Calculated properties

We ran OFR2 on Nb₂W₃C₂N₃ [P-6m2, No. 187] and found that its volume is 10.6 Å³ per atom.

We ran PBE0-1/3 on GeB₂ZrS₃O₃ [P1, No. 1] and found that its calculated band gap is 4.36 eV.